hexagonal LaHg$_2$ (P6/mmm, no. 191) | PBE | near-Fermi-level density of states (DOS, window half-width ≈ 0.2 eV): 0.763 states/eV per atom | Fermi-surface average of v$_F$: 5.201 10⁵ m/s
tetragonal CoNiAl$_2$ (P4/mmm, no. 123) | LDA (VWN) | net spin moment: 0.05 μB/atom
cubic perovskite yttrium orthoaluminate (Pm$\bar{3}$m, no. 221) | SevenNet-0 (machine-learned potential) | polycrystalline longitudinal elastic wave velocity v$_l$: 8.081 km/s | transverse elastic wave velocity in the polycrystal: 4.593 km/s | Debye temperature from elastic constants: 699.4 K [experiment: YAlO3 (perovskite structure, Pnma): longitudinal speed of sound 8.12 km/s (polycrystal), transverse speed of sound 4.57 km/s (polycrystal)]
orthorhombic NbWO$_4$ (Pmn2$_1$, no. 31), +3.6% biaxial strain in the (001) plane, other dimensions held | PBE | mean nearest-neighbor separation: 2.045 Å | d$_{min}$(O–first shell): 2.019 Å | maximum distance from O to its first-shell neighbors: 2.140 Å
Lu4Ni7Ge6 (Im-3m) | PBE | largest on-site spin moment: 0.000 μB
trigonal Sc$_2$InN$_3$ (P$\bar{3}$m1, no. 164), +2% uniaxial strain along [0001], other dimensions held | LDA | hole effective mass (harmonic mean over directions): 0.399 m0 | strain energy: 5.185 meV atom⁻¹ | uniaxial stress σ (positive in tension): 7.922 GPa
SnPbSSe, 2D sheet, -1.5% biaxial strain in its plane | revPBE | theoretical energy gap: 1.26 eV
PtNiSi (P63/mmc) | SevenNet-l3i5 (machine-learned potential) | C$_{44}$: 45.13 GPa | Poisson's ratio (Voigt–Reuss–Hill average): 0.398 | polycrystalline longitudinal elastic wave velocity v$_l$: 4.991 km/s | transverse elastic wave velocity in the polycrystal: 2.054 km/s | Debye temperature from elastic constants: 295.9 K
trigonal CuFeOSe (P3m1, no. 156) | PBE (remark: not the ground state) | ΔE$_f$: -0.40 eV per atom
LuBiTi2O6 (P4/mmm) | PBE | theoretical energy gap: 0.00 eV
tetragonal Ca$_3$Zr$_2$O$_7$ (I4/mmm, no. 139) | SevenNet-l3i5 (machine-learned potential) | wavenumber of the lowest-lying optical phonon at the Brillouin zone centre (negative if imaginary): -158.5 cm⁻¹
rhombohedral MnTi$_2$SnO$_6$ (R3, no. 146), +2% biaxial strain in the (0001) plane | PBEsol | largest on-site spin moment: 4.307 μB | strain energy: 8.276 meV atom⁻¹ | ⟨σ$_∥$⟩ (tension positive): 6.137 GPa
Ga8TeSe7 (P3m1), +1% uniaxial strain along [11-20] | PBE+D3(BJ) | unit-cell edge length a: 3.816 Å | cell length c: 31.92 Å | volumetric mass density: 5.077 g/cm^3 | mean nearest-neighbor separation: 2.473 Å | d$_{min}$(Te–first shell): 2.611 Å | maximum distance from Te to its first-shell neighbors: 2.614 Å
trigonal sulfur (P3$_2$21, no. 154) | rev-vdW-DF2 | wavenumber of the lowest-lying optical phonon at the Brillouin zone centre (negative if imaginary): 20.79 cm⁻¹
SnO, sheet | RPBE | electron affinity χ: 1.90 eV
RhCo2CuAl2 (P-4m2) | PBEsol | volumetric mass density: 6.303 g/cm^3 | mean nearest-neighbor separation: 2.385 Å | unit-cell edge length a: 4.116 Å | cell length c: 10.52 Å | ⟨d⟩ from the Rh site to its 10 NNs: 2.540 Å
Fe5CoNi4 (P2/m), +1% biaxial strain in the (001) plane | PET-OMat-S (machine-learned potential) | strain energy: 2.434 meV atom⁻¹ | ⟨σ$_∥$⟩ (tension positive): 3.371 GPa
orthorhombic ZrNbW$_2$N$_4$ (Pmm2, no. 25), -0.5% biaxial strain in the (001) plane | PET-OMat-S (machine-learned potential) | average volume per atom: 10.7 Å3/atom
orthorhombic GeSnO$_3$ (Amm2, no. 38) | MACE-MPA-0 (machine-learned potential) | average volume per atom: 13.9 Å3/atom
LiAuTaBr6 (R3), on the lattice of LiAuTaCl6 | rev-vdW-DF2 | mean nearest-neighbor separation: 2.523 Å | mean first-shell distance ⟨R⟩ for the Br site: 2.563 Å
rock-salt titanium nitride (Fm$\bar{3}$m, no. 225) | WC | near-Fermi-level density of states (DOS, window half-width ≈ 0.2 eV): 0.405 states/eV per atom | Fermi-surface average of v$_F$: 7.295 10⁵ m/s
SrHfO3 (P4/mbm) | LAK (remark: doubtful: it includes the strain energy of another functional's geometry) | total energy with respect to the Pm$\bar{3}$m structure: -18.02 meV atom⁻¹
orthorhombic GeSiO$_4$ (C222$_1$, no. 20), +1% uniaxial strain along [001] | r2SCAN | theoretical energy gap: 4.87 eV
InGaS2 (P-6m2) | PBE+D3(BJ) | C$_{13}$: 11.86 GPa | C$_{33}$: 38.07 GPa | C$_{44}$: 11.10 GPa | Poisson's ratio (Voigt–Reuss–Hill average): 0.252